{"compound": "4H-SiC (P63mc) with Ti on 1.56% of the Si sites (7.6×10²⁰ cm⁻³)", "system": "periodic array of neutral dopants, site beside 4 C (quasi-cubic), at the undoped r2SCAN lattice, site symmetry 3m, no spin-orbit coupling", "method": "DFT-r2SCAN", "remark": "not checked against measurements; another form is close in energy, and other methods may prefer it", "mean energy of the lowest Ti d level in the conduction band (above the valence band edge) [eV]": 2.87, "bottom of the lowest Ti d level in the conduction band (above the valence band edge) [eV]": 2.65, "top of the lowest Ti d level in the conduction band (above the valence band edge) [eV]": 3.24, "filling of the lowest Ti d level in the conduction band [%]": 0.0, "share on Ti of the lowest Ti d level in the conduction band [%]": 63}